Simulation summary

Compound & Symmetry & Functional & Result \\
\hline
Ba2ZnO3 & C2/c & the study of doping limits (r2SCAN+rVV10, against HSE06's band edges) & p-type pinning level E_pin − E_VBM 0.32 eV \\
BaLaGaO4 & P212121, No. 19 & the study of doping limits (r2SCAN, against HSE06's band edges) & p-type pinning level E_pin − E_VBM 1.23 eV \\
double perovskite NaBa2IO6 & - & the study of doping limits (r2SCAN, against HSE06's band edges) & p-type pinning level E_pin − E_VBM 0.86 eV \\
Mg2ZnAs2 & Ibca, No. 73 & the study of doping limits (r2SCAN+rVV10, against HSE06's band edges) & p-type pinning level E_pin − E_VBM 0.29 eV; n-type doping limit below the conduction band minimum 0.22 eV \\
AgHg2InS4 & I-4 & the study of doping limits (r2SCAN+rVV10, against HSE06's band edges) & p-type pinning level E_pin − E_VBM 0.67 eV; n-type doping limit below the conduction band minimum -0.148 eV \\
MgCd2Se3 & Cmc21, No. 36 & the study of doping limits (r2SCAN+rVV10, against HSE06's band edges) & p-type pinning level E_pin − E_VBM 0.00 eV; n-type doping limit below the conduction band minimum -0.52 eV \\
NaBC & P63/mmc, No. 194 & the study of doping limits (r2SCAN+rVV10, against HSE06's band edges) & p-type pinning level E_pin − E_VBM -0.28 eV; n-type doping limit below the conduction band minimum 0.82 eV; max(n-type doping limit below CBM, p-type doping limit above VBM) 0.82 eV \\
C5H3NI2 & Fmm2, No. 42 & the study of doping limits (r2SCAN+rVV10, against HSE06's band edges) & p-type pinning level E_pin − E_VBM 1.18 eV \\
rock-salt burnt lime & Fm-3m, No. 225 & the study of doping limits (r2SCAN, against HSE06's band edges) & p-type pinning level E_pin − E_VBM -0.06 eV; n-type doping limit below the conduction band minimum -0.307 eV \\
Ag2HgGeSeS3 & Pc & the study of doping limits (r2SCAN, against HSE06's band edges) & p-type pinning level E_pin − E_VBM 0.37 eV; n-type doping limit below the conduction band minimum 0.272 eV \\
holmium digermanate & P41212, No. 92 & the study of doping limits (r2SCAN, against HSE06's band edges) & p-type pinning level E_pin − E_VBM 1.89 eV; n-type doping limit below the conduction band minimum 0.93 eV \\
TiSn7O16 & Immm, No. 71 & the study of doping limits (r2SCAN, against HSE06's band edges) & p-type pinning level E_pin − E_VBM 0.81 eV; n-type doping limit below the conduction band minimum -1.43 eV \\
ZnTiNb2O8 & C2/c, No. 15 & the study of doping limits (r2SCAN, against HSE06's band edges) & p-type pinning level E_pin − E_VBM 2.34 eV \\
Mg3SeS2 & P-3m1, No. 164 & the study of doping limits (r2SCAN+rVV10, against HSE06's band edges) & p-type pinning level E_pin − E_VBM -0.21 eV; n-type doping limit below the conduction band minimum 0.01 eV \\
Cd5TeS4 & I-4, No. 82 & the study of doping limits (r2SCAN, against HSE06's band edges) & p-type pinning level E_pin − E_VBM 0.06 eV; n-type doping limit below the conduction band minimum -0.82 eV; max(n-type doping limit below CBM, p-type doping limit above VBM) 0.06 eV \\
AgZnInTe3 & I-42d, No. 122 & the study of doping limits (r2SCAN, against HSE06's band edges) & p-type pinning level E_pin − E_VBM 0.21 eV; n-type doping limit below the conduction band minimum 0.28 eV; lower of the n-type and p-type doping limits 0.21 eV \\